Calculated properties

SiC [#160]
functional: r2SCAN+rVV10
formation energy: -0.32 eV atom⁻¹
lab value: SiC (phase not stated): formation enthalpy -65.3 kJ/mol (298 K, marked uncertain)

Fe7Co8Al intermetallic [#221], (210) face
functional: r2SCAN
surface energy σ: 2.88 J/m2

Cu2S3 (copper sulfide) [#156], (01-12) face
functional: r2SCAN
surface energy σ: 0.35 J/m2

RbLa3In2Te3 [P3m1]
functional: r2SCAN+rVV10
magnetic moment: 0.00 Bohr magnetons per atom